{"compound": "tetragonal MgRbSb", "space_group": "P4/nmm", "method": "DFT (r2SCAN)", "lowest optical phonon at the zone centre (negative if imaginary) [cm⁻¹]": 63.57, "mean electronic relative permittivity": 6.530, "long-wavelength refractive index (mean over directions)": 2.555}
{"compound": "Heusler Fe₂MnSi", "system": "+1.2% shear strain between [110] and [001]", "method": "hybrid DFT (HSE06)", "remark": "doubtful: the cells may be in different spin or electronic states, so their differences needn't come from the stated change", "lowest optical phonon at the zone centre (negative if imaginary) [cm⁻¹]": -516.0}